Simulation summary

Within r2SCAN, TaNiSi in F-43m (-2% biaxial strain in the (001) plane) is found to have a minimum optical phonon frequency ω_min at the Γ point (imaginary modes negative) of 232.2 1/cm.
Within EAM (force field), Fe7Pd in R-3m is found to have a B0 of 177 GPa.